Computed values

r2SCAN+rVV10 run on ZrWSe₂Te₂ (P6̄m2, hexagonal) finished: formation energy per atom = -0.59 eV atom⁻¹
HSE06 run on CsKSe (P4/nmm, tetragonal) finished: formation energy per atom = -1.18 eV atom⁻¹
PBEsol run on HfTiMoNi (P4mm, tetragonal) finished: formation energy per atom = -0.26 eV atom⁻¹
HSE06 run on TlCdFCl₂ (P2₁/m, monoclinic) (remark: doubtful: it includes the strain energy of another functional's geometry) finished: formation energy per atom = -1.48 eV atom⁻¹
r2SCAN run on Sc8Se7S5 (C2) finished: formation energy per atom = -2.08 eV atom⁻¹
PET-OMat-S (machine-learned potential) run on LaAgAl6 (P4/mmm) finished: formation energy per atom = -0.24 eV atom⁻¹
LDA run on Ta₂NbSb (P4₂/mmc, tetragonal) finished: formation energy per atom = -0.21 eV atom⁻¹
r2SCAN run on In5Ga2N7 (R3m) finished: formation energy per atom = -0.18 eV atom⁻¹
r2SCAN+SOC run on Au₂HgSnS₃Te (Cm, monoclinic) (remark: doubtful: it includes the strain energy of another functional's geometry) finished: formation energy per atom = -0.15 eV atom⁻¹
HSE06 run on Zr₃IrNi₂Zn₃ (P6̄2m, hexagonal) finished: formation energy per atom = -0.48 eV atom⁻¹
PBEsol run on In3NAs2 (I-4m2) finished: formation energy per atom = 0.03 eV atom⁻¹
rSCAN run on Ba₂Ga₃Sn (Pmm2, orthorhombic) (remark: doubtful: it includes the strain energy of another functional's geometry) finished: formation energy per atom = -0.62 eV atom⁻¹
HSE06 run on BeCu2SnSeS3 (P1) finished: formation energy per atom = -0.61 eV atom⁻¹
LAK run on WTi2VC4 (Pmm2) (remark: doubtful: it includes the strain energy of another functional's geometry) finished: formation energy per atom = -0.10 eV atom⁻¹
r2SCAN+rVV10 run on Ba3ZrSnPbO9 (P3m1) finished: formation energy per atom = -2.75 eV atom⁻¹
vdW-DF-C09 run on Lu₄N₂TeSSe (Cm, monoclinic) (remark: doubtful: it includes the strain energy of another functional's geometry) finished: formation energy per atom = -1.92 eV atom⁻¹
r2SCAN run on Cs₄ZnAs₂ (R3̄m, rhombohedral) finished: formation energy per atom = -0.60 eV atom⁻¹
PBEsol run on Al₃B₃As₄Sb₂ (P3m1, trigonal) finished: formation energy per atom = 0.14 eV atom⁻¹
r2SCAN run on NbPd₂ (Immm, orthorhombic) finished: formation energy per atom = -0.44 eV atom⁻¹
r2SCAN run on Ba₂Ca₂SiGeTe₈ (Pm, monoclinic) finished: formation energy per atom = -1.15 eV atom⁻¹
LDA run on Y₄Co₂Pt₂BC (I4/mmm, tetragonal) (remark: doubtful: it includes the strain energy of another functional's geometry) finished: formation energy per atom = -0.57 eV atom⁻¹
r2SCAN run on InAlGa₂S₆ (Cm, monoclinic) finished: formation energy per atom = -0.89 eV atom⁻¹
rVV10 run on Ti4S5Te3 (P3m1) finished: formation energy per atom = -1.11 eV atom⁻¹
PBEsol run on NiCuGa₂ (I4̄m2, tetragonal) finished: formation energy per atom = -0.22 eV atom⁻¹